Calculations on L12 YbAl3 with r2SCAN yield an atomic volume of 18.5 Å³/atom.